Computed values

[r²SCAN] CsLa2Ir2Si7 in Cmcm, no. 63: net magnetic moment = 0.00 μB/atom
[r2SCAN+rVV10] CsLiCN2 in P4/nmm, no. 129: density = 3.39 g/cm³, cohesive energy = 4.60 eV/atom
[r2SCAN+rVV10] CsCuAl3Si in P4/nmm, no. 129: mean surface energy of the equilibrium shape = 0.28 J/m², share of the equilibrium shape on its main form of face = 79 %, elongation of the equilibrium shape = 1
[r²SCAN] Rb4La4Ta7ReO28(111) surface in Cm, no. 8: surface energy = 0.85 J/m2
[r2SCAN+rVV10] NdCuBi2(101) surface in P4/nmm, no. 129: surface energy = 0.85 J/m2
[GGA-PBEsol] CaLa6ThC10 in P2/m, no. 10: density = 6.09 g/cm³, energy above competing phases = 47 meV/atom, states at Fermi level = 0.42 per eV per atom
[vdW-DF-cx] K2Sr8Te9 in P2/m, no. 10: density = 4.28 g/cm³, energy above competing phases = 58 meV/atom
[r²SCAN] B3AsO6 in Pa-3, no. 205: density = 2.01 g/cm³, energy above competing phases = 27 meV/atom, cohesive energy = 6.05 eV/atom
[HSE06 with spin-orbit coupling where it matters, over all directions] SrSiO2(OH)2 in Cc, no. 9: mean electron effective mass = 0.45 m_e
[rev-vdW-DF2] Ga3SbO6F2 in P-31c: theoretical least direct gap = 2.78 eV
[r2SCAN+rVV10] CsLiCdGeP4 in I-4, no. 82: formation energy = -0.39 eV/atom
[r²SCAN] ZrP2 in Pnma, (210) surface: work function = 4.12 eV
[r2SCAN+rVV10] AcCuTeS in P21/c, no. 14: shear modulus = 35 GPa, Young's modulus = 89 GPa
[r²SCAN] NaMg2Ta3Re2 in P4/mmm, no. 123: mean surface energy of the equilibrium shape = 0.77 J/m², share of the equilibrium shape on its main form of face = 71 %, flatness of the equilibrium shape = 4.59, elongation of the equilibrium shape = 1, sphericity of the equilibrium shape = 0.64, formation energy of a 5 nm particle = 0.210 eV per atom
[r2SCANh] Ag23CuS8Br8 in Cm: theoretical band gap = 1.52 eV
[r²SCAN] VAlB4 in Immm, no. 71: formation energy = -0.39 eV/atom
[r2SCAN+rVV10] CsIn4As3Se2 in P-4m2: net magnetic moment = 0.00 μB/atom
[r2SCAN+rVV10] Ag in C2/m, no spin: density = 9.77 g/cm³, cohesive energy = 3.09 eV/atom, states at Fermi level = 0.249 per eV per atom; vs measured: Ag (Fm-3m): density = 10490 kg/m³ (>99% pure), cohesive energy = 2.95 eV per atom (0 K)
[r2SCAN+rVV10, from the elastic constants] CsSeS in P-1: longitudinal sound speed of a polycrystal = 2.29 km/s, shear sound speed of a polycrystal = 1.11 km/s, Debye temperature from the elastic constants = 112 K
[GGA-PBEsol] LiSr2(SO4)2(OH) in P31, no. 144: formation energy = -2.14 eV/atom
[r²SCAN] CsSc2ZrSbTe3 in R3m, (0001) surface: surface energy = 0.36 J/m2
[r²SCAN] La3Si4 in Immm: largest atomic moment = 0.10 μB, magnetisation = 0.04 T, size of the spin polarisation at Fermi level = 23 %, lead of parallel spins over the best other order = 9 meV per magnetic atom
[r²SCAN] Bi2Hf25Zr13Ge12O104 in I-4, no. 82: volume = 11.0 Å³/atom
[r2SCAN+U] V2MoO7 in Pa-3: largest atomic moment = 1.00 μB, magnetisation = 0.14 T, lead of parallel spins over the best other order = 2 meV per magnetic atom
[derived from HSE06, and from the study of a defect (r2SCAN+rVV10, against HSE06's band edges, with one trapped carrier's self-interaction removed)] ZnSe2O5 in Pbcn, no. 60, substitutional As impurity at the Se site (As_Se): distance of the dopant's acceptor level from the nearer band edge = 1.59 eV
[r2SCAN+rVV10] CuAu-ordered AgInSe2 in P-4m2, neutral Ag vacancy: change of the net moment by a vacancy = 0.00 μB
[r²SCAN] MgBe2Al2N4 in P-3m1, no. 164, neutral N vacancy (V_N), N-rich limit: formation energy = 5.58 eV
[r2SCAN+rVV10] Cs12Br13 in C2/m, no. 12: net magnetic moment = 0.00 μB/atom
[r²SCAN] Re3B4 in P63/mmc, no. 194: density = 14.45 g/cm³, energy above competing phases = 231 meV/atom, cohesive energy = 6.94 eV/atom, states at Fermi level = 0.43 per eV per atom
[HSE] CdSb2O4 in P42/mbc, no. 135: formation energy = -1.22 eV/atom
[r²SCAN] CaTi7N8 in Fm-3m: formation energy = -1.81 eV/atom
[HSE] Ca3Cu2ZnAs3 in P-62m, no. 189: net magnetic moment = 0.00 μB/atom